First-principles data

shorted TiN/PbZr₀.₅Ti₀.₅O₃/TiN ferroelectric capacitor (tetragonal P4mm film, all layers (001)-oriented), 17 cation planes thick, ending in (Zr,Ti)O2, ordered alloy, rock-salt TiN strained to fit the film, abrupt single-domain model, planes counted from the interface that the polarization points away from / r²SCAN+rVV10 (remark: not checked against measurements; the electrode is strained by up to 5.5%) / DOS(EF) of cation plane 13: 0.39 per eV per cation / DOS(EF) of cation plane 14: 0.026 per eV per cation / DOS(EF) of cation plane 15: 0.65 per eV per cation / DOS(EF) of cation plane 16: 0.024 per eV per cation / DOS(EF) of cation plane 17: 0.11 per eV per cation
a shorted capacitor of tetragonal (P4mm) KNbO3 (001) between VN(001) electrodes, 17 cation planes thick, ending in KO, rock-salt VN strained to fit the film, started as one domain, polarity named as it started, planes counted from the interface that the polarization points away from / r²SCAN+rVV10 (remark: not checked against measurements; the film split into two opposed domains, so its polarization and field are only means) / DOS(EF) of cation plane 13: 0.0091 per eV per cation / DOS(EF) of cation plane 14: 0.63 per eV per cation / DOS(EF) of cation plane 15: 0.0049 per eV per cation / DOS(EF) of cation plane 16: 0.31 per eV per cation / DOS(EF) of cation plane 17: 0.026 per eV per cation